formula	case	functional	remark	transport cross-section σtr at E = 100 eV [Å²]	transport cross-section σtr at E = 300 eV [Å²]	transport cross-section σtr at E = 1000 eV [Å²]	transport cross-section σtr at E = 3000 eV [Å²]
two-atom system of uncharged La and Pb in free space	energy: CM frame, scattering: classical, potential: repulsive part, state: lowest found	scalar-relativistic MP2	not checked against measurements; less sure, as one determinant describes the pair poorly	6.50	4.13	2.38	1.33
an isolated pair of neutral Os and Tl atoms	lowest electronic state found, classical scattering by the repulsive part of the potential, by centre-of-mass energy	scalar-relativistic PBE0	not checked against measurements	5.94	3.91	2.31	1.35